Task: estimate the r2SCAN result for NbMo3CN3 [P3m1] (+2.4% biaxial strain in the (0001) plane).
Answer: a-axis length 2.964 Å, c 11.30 Å, crystal density 8.400 g cm⁻³, average nearest-neighbor distance 2.187 Å, minimum first-shell distance around Nb 2.254 Å and longest Nb bond length in the first coordination shell 2.263 Å

Task: estimate the PET-OMat-S (machine-learned potential) result for cubic intermetallic CrMn2Pd [Fm-3m, No. 225].
Answer: lowest Γ-point phonon frequency excluding acoustic modes (imaginary reported as negative) 161.1 cm⁻¹

Q: What does OFR2 give for hexagonal intermetallic ScCdGa [P-6m2, No. 187]?
A: The formation enthalpy is -0.40 eV atom⁻¹.

Task: estimate the PBEsol+DMFT result for CrC [I41/amd].
Answer: maximum PM-phase persistent d-shell moment 0.508 Bohr magnetons, maximum instantaneous local moment of a d shell 1.934 Bohr magnetons and mass enhancement factor 1.521

Q: What does PBEsol give for tetragonal BeSnGe2As4 [I-42m, No. 121]?
A: The V/N is 23.0 Å3/atom.

Task: estimate the HSE06+D3 result for orthorhombic InAlS2Se [Cmc2_1, No. 36] (+3% (010) biaxial strain, out-of-plane dimension fixed).
Answer: calculated smallest valence-to-conduction band gap at the same k-point 2.513 eV, strain energy 16.74 meV/atom and ⟨σ∥⟩ (tension positive) 3.605 GPa

Task: estimate the PBEsol result for Pt3CuNi4 [Pmm2].
Answer: net magnetic moment μ 0.44 μB/atom

Task: estimate the r2SCAN+rVV10 result for orthorhombic CsSnI2Br [Pmmm, No. 47] (initial space group P21/m) (remark: doubtful: it includes the strain energy of another functional's geometry).
Answer: total-energy difference E − E_Pmmm 0.030 meV/atom

Q: What does LAK give for monoclinic SO2 (sulfur dioxide) [Cc, No. 9]?
A: The directional harmonic mean hole mass ⟨1/mh*⟩⁻¹ is 4.503 mₑ.

Q: What does SevenNet-0 (machine-learned potential) give for tetragonal PdIn2Br4Cl2 [I4/mmm, No. 139] (uniaxially strained by -1.5% along [001])?
A: The V/N is 29.5 Å3/atom.

Task: estimate the r2SCAN result for rhombohedral intermetallic Mn3Pt2Fe3 [R-3m, No. 166] (remark: not the ground state).
Answer: net magnetic moment μ 2.68 μB/atom

Q: What does PBEsol+SOC give for Y3FeSn [Pm-3m]?
A: The average DOS within approximately ±0.2 eV of the Fermi level is 0.803 states/eV per atom.

Q: What does r2SCAN give for cubic intermetallic Hf3NbRh12 [Im-3m, No. 229]?
A: The V/N is 14.8 Å3/atom.

Q: What does TASK give for zinc-blende SiSn?
A: The median optical transition energy is 3.989 eV.

Q: What does HSEsol give for triclinic TiSOCl6 [P-1, No. 2]?
A: The calculated band gap is 3.63 eV.

Task: estimate the GLLB-SC result for Al3N2As [Cmc21] (+1.5% biaxial strain in the (001) plane).
Answer: calculated smallest valence-to-conduction band gap at the same k-point 3.681 eV

Task: estimate the r2SCAN result for monoclinic Rb2NiPbO4 (rubidium nickel lead oxide) [P2/m, No. 10].
Answer: maximum spin magnetic moment on a single atom 1.678 Bohr magnetons

Q: What does MACE-MPA-0 (machine-learned potential) give for trigonal SrPbTeO6 [P312, No. 149]?
A: The bulk modulus B is 79 GPa.

Q: What does vdW-DF2 give for orthorhombic Ca4SnSiO8 [Cmmm, No. 65] (remark: doubtful: it includes the strain energy of another functional's geometry)?
A: The formation enthalpy is -2.82 eV atom⁻¹.

Q: What does PBEsol give for orthorhombic Ti4Ni2Si3Ge [Amm2, No. 38]?
A: The formation enthalpy is -0.77 eV atom⁻¹.

Task: estimate the HSE06 result for tetragonal intermetallic Pt3PdNi4 [P4mm, No. 99].
Answer: calculated band gap 0.00 eV

Q: What does MACE-MPA-0 (machine-learned potential) give for SnV2Te3Se3 [P3m1] (remark: doubtful: it includes the strain energy of another functional's geometry)?
A: The formation enthalpy is -0.36 eV atom⁻¹.

Q: What does r2SCAN+D3(BJ) give for hexagonal InS (indium monosulfide) [P6_3/mmc, No. 194]?
A: The electron effective mass m* is 0.18 mₑ.
Experiment gives InS (orthorhombic, Pnnm) an electron mass of 0.4 m_e.

Task: estimate the HSE06 result for Sr2Ag2MgO2Se2 [I4/mmm].
Answer: calculated band gap 1.91 eV

Task: estimate the LDA result for fcc argon [Fm-3m, No. 225] (external pressure of 4 GPa).
Answer: V/N 23.5 Å3/atom

Task: estimate the rVV10 result for triclinic C6H8N10O10 [P-1, No. 2] (-0.5% biaxial strain parallel to (001)).
Answer: strain energy 0.052 meV/atom and ⟨σ∥⟩ (tension positive) -0.175 GPa

Q: What does MACE-MPA-0 (machine-learned potential) give for orthorhombic HfTiMn3Ge4 (hafnium titanium manganese germanide) [Fmm2, No. 42] (remark: without LO-TO splitting)?
A: The highest phonon wavenumber at q = 0 (without LO–TO splitting) is 287 cm⁻¹.

Q: What does GLLB-SC give for orthorhombic Cd6MgZnS6Se2 [Fmm2, No. 42] (+1.2% biaxial strain parallel to (010))?
A: The calculated smallest valence-to-conduction band gap at the same k-point is 2.181 eV.

Q: What does GFN1-xTB (tight binding) give for tetragonal Be4ZnTe5 (beryllium zinc telluride) [I-4m2, No. 119]?
A: The lowest Γ-point phonon frequency excluding acoustic modes (imaginary reported as negative) is 62.63 cm⁻¹.

Q: What does LDA give for In2GaPAs2 [I-4m2]?
A: The elastic tensor component C44 is 45.29 GPa, the isotropic Poisson ratio (VRH) is 0.279, the Vickers hardness (empirical model) is 5.224 GPa, the longitudinal wave speed cL in a polycrystal is 4.598 km/s, the polycrystalline shear wave velocity is 2.544 km/s and the Debye temperature derived from elastic moduli is 289.1 K.

Q: What does G0W0+BSE give for CaSnC2O6 [R-3]?
A: The Eb^exc of the direct-exciton ground state is 0.952 eV, the lowest bright exciton energy is 5.195 eV and the BSE refractive index at 589 nm is 1.911.

Q: What does PBEsol give for rhombohedral intermetallic Hf2MnNi3 [R-3m, No. 166] (↑↑↓↓ spin order)?
A: The net magnetic moment μ is 0.00 μB/atom.